Calculated properties

Q: What does ωB97M-V/C-PCM//B3LYP-D4 give for the ring opening of SiF2O(SiH2O)2 (a cluster model for strained SiO2) by HF in water at the Si–O bond of SiF2-O (microsolvated by 3 extra waters, 1 mol/L etchant, associative route) (remark: this method missed its lab check; the change with temperature is unreliable)?
A: The log10 of the Eyring rate per bond in s⁻¹ (80 °C, 1 mol/L of etchant) is 4.0.

Task: estimate the PBE0-D3(BJ)/SMD//B3LYP-D4 result for H2O2-driven Ga–As bond oxidation involving H3O⁺ in aqueous medium for a cluster mimicking GaAs (Ga(OH)2(H2O)-AsH2) (nonconcerted oxidation, 3 additional explicit H₂O, 1 M preformed etchant complex) (remark: this method missed its lab check; the change with temperature is unreliable; B3LYP-D4 and ωB97M-V disagree, so the saddle may be misplaced; the metal has fewer neighbors than in many solids, so may react far more easily than its film; the metal may hold too few waters; ωB97M-V's barriers on metals are below measured ones).
Answer: log10 of the Eyring rate per bond in s⁻¹ (80 °C, 1 mol/L of preassociated etchant) -1.3

Task: estimate the r2SCAN-D4/SMD//B3LYP-D4 result for the wet-etch step in which aqueous OH⁻ cleaves SiCl3-Cl at the Si-Cl bond (microsolvated by 3 extra waters, 1 mol/L etchant, associative route) (remark: this method missed its lab check; the change with temperature is unreliable).
Answer: log10 of the Eyring rate per bond in s⁻¹ (80 °C, 1 mol/L of etchant) 3.7

Q: What does ωB97M-V/C-PCM//B3LYP-D4 give for the aqueous cleavage of the Ta-O bond of TaO(OH)2-OTaO(OH)2 (a cluster model of Ta2O5) by acid hydrolysis with H3O⁺ (no further explicit waters, etchant at 1 mol/L, hydrolysis) (remark: this method missed its lab check; the change with temperature is unreliable; the metal has fewer neighbors than in many solids, so may react far more easily than its film; the metal may hold too few waters; with so few waters the separated reactants lie too high, so the etchant seems too reactive; ωB97M-V's barriers on metals are below measured ones; forms with a further bridge, which can be much lower, were left out)?
A: The log10 of the Eyring rate per bond in s⁻¹ (80 °C, 1 mol/L of etchant) is -3.3 and the log10 of the Eyring rate per bond in s⁻¹ (160 °C, 1 mol/L of etchant) is -0.4.

Task: estimate the LC-ωPBE-D3(BJ)/SMD//B3LYP-D4 result for HF-induced Si–Si bond scission in the silicon model cluster Si(SiH3)(OH)2–SiH3 in the aqueous phase (microsolvated by 3 extra waters, 1 mol/L etchant, associative route) (remark: this method missed its lab check; the change with temperature is unreliable).
Answer: log10 of the Eyring rate per bond in s⁻¹ (80 °C, 1 mol/L of etchant) -2.1

Task: estimate the ωB97M-V/C-PCM//B3LYP-D4 result for aqueous-phase scission of the silicon–oxygen bond in Si(OH)3-OSi(OH)3 (a molecular model for SiO2) by the OH⁻ ion (microsolvated by 2 extra waters, 1 mol/L etchant, associative route) (remark: this method missed its lab check; the change with temperature is unreliable).
Answer: log10 of the Eyring rate per bond in s⁻¹ (80 °C, 1 mol/L of etchant) 6.1

Task: estimate the PBE0-D3(BJ)/SMD//B3LYP-D4 result for the aqueous cleavage of the Si-O bond of Si(OH)-O at a corner of the prism Si6O9, on the edge between its two triangles, whose other corners bear H (a cluster model of SiO2) by water (helped by H3PO4) (microsolvated by 3 extra waters, 1 mol/L etchant, associative route) (remark: this method missed its lab check; the change with temperature is unreliable).
Answer: log10 of the Eyring rate per bond in s⁻¹ (80 °C, 1 mol/L of etchant) -3.1 and log10 of the Eyring rate per bond in s⁻¹ (160 °C, 1 mol/L of etchant) -2.4

Task: estimate the r2SCAN-D4/SMD//B3LYP-D4 result for the aqueous cleavage of the Ge-O bond of Ge(OH)3-OGe(OH)3 (a cluster model of GeO2) by HCl (3 further explicit waters, etchant at 1 mol/L, its parts already together, associative path) (remark: this method missed its lab check; the change with temperature is unreliable).
Answer: log10 of the Eyring rate per bond in s⁻¹ (80 °C, 1 mol/L of preassociated etchant) 7.6